Simulation summary

Compound, Space group, System, Functional, Remark, Valence band maximum below the vacuum level [eV], expt.
tetragonal Bi1 O2 Te1 Y1(100) surface, "I4mm, tetragonal", thickness t = 7.8 Å, rev-vdW-DF2, -, 4.1, -
cubic As1 In1(001) surface, "Pa-3, cubic", thickness t = 3.8 Å, r2SCAN, -, 5.5, As1 In1 (F-43m): ionisation energy = 5.42 eV
berndtite (SnS2), "P-3m1, trigonal", "two-dimensional crystal, 3 ML", PBE+D3(BJ), -, 6.7, "SnS2 (P-3m1): ionisation energy = 6.44 eV (single crystal, 300 K, slight surface contamination, possible band bending, XPS)"
MoSSe, Cm, "sheet, 3 layers", LDA, doubtful, 5.4, -
tetragonal K1 Li2 P1 S4(100) surface, "I-42m, tetragonal", thickness t = 13.0 Å, PBEsol, -, 5.7, -
O3-type NaCrS2(11-20) surface, -, thickness t = 8.8 Å, r2SCAN+rVV10, -, 4.6, -
SrGaSiH, P3m1, "(11-20) surface, 4.2 Å film", PBE, -, 3.9, -
Cd1 Hg1 S2, -, "slab cut parallel to the (11-20) plane, roughly 8 Å in thickness, outermost S sites occupied by Se", PBE, -, 5.6, -
γ-SnF2(001) surface, -, thickness t = 6.1 Å, PBEsol, -, 5.8, -
rhombohedral In1 Se1, "R3m, rhombohedral", "two-dimensional crystal, 1L", TPSS, -, 6.1, -
monoclinic S4 Sn1 Zr1, "P2/m, monoclinic", "two-dimensional crystal, 2 ML", PBE+D3(BJ), -, 6.6, -
rhombohedral Ge3 Si1(11-20) surface, "R3m, rhombohedral", 7.9 Å film with H-terminated surfaces, r2SCAN, -, 4.6, -